HSE06 ΔSCF on r2SCAN+rVV10 geometries gives a Cl atom (bonded to Al) of intact adsorbed AlCl3 on monoclinic HfO2(-111) hydroxylated to 2.3 bridged and 2.3 terminal OH groups/nm² (θ = 0.76 nm⁻²) (remark: its lab check passed, but had no case like this) a Cl 2p3/2 core-electron binding energy (CEBE) from the adsorbate-free substrate's vacuum level on a scale anchored to one measured line of 202.92 eV.